First-principles data

Q: What does r²SCAN+rVV10 give for P42/mmc PtS(101) on Aea2 Si2CN4(100)?
A: The W_sep is 1.00 J/m², the minimum interfacial distance is 1.68 Å and the interface dipole potential is -0.44 eV.

Task: estimate the r²SCAN+rVV10 with HSE06 band edges result for CdBr2(0001) [P6_3mc] [4H polytype] on ZnS(110) [F-43m].
Answer: valence band offset ΔE_v (positive if lower in ZnS) -1.11 eV and conduction band offset ΔE_c (positive if lower in ZnS) -0.63 eV